Computed values

Compound; Space group; Theory; net magnetic moment μ [μB/atom]
cubic MnAl3; Pm-3m, cubic; DFT-r2SCAN; 0.00
hexagonal TiIrGe; P6_3/mmc, hexagonal; DFT-PBE; 0.00
LiVMoO6; Cm; r2SCAN+rVV10; 0.00
rhombohedral CoRhI6; R3, rhombohedral; r2SCAN+rVV10; 0.00